First-principles data

We ran r²SCAN with HSE06 band edges on an O vacancy in Ga2GeO5 in No. 58 (Wyckoff position 4g (0.07, 0.14, 0)) (remark: further charges may be stable; The perfect crystal gains by a distortion that a defect or a carrier set off in another calculation, so it is probably unstable at 0 K, and these numbers are for the undistorted form) and found that its (2+/0) transition level above the valence band is 3.26 eV and its (2+/0) transition level below the conduction band is 1.22 eV.
We ran r2SCAN on the (10-11) face of NiAs-type nickel(II) telluride (top layer a half-occupied layer of Ni, then Te) and found that its surface relaxation Δz of the outer Ni atoms (relative to the slab center, outward positive) is -2.38 Å.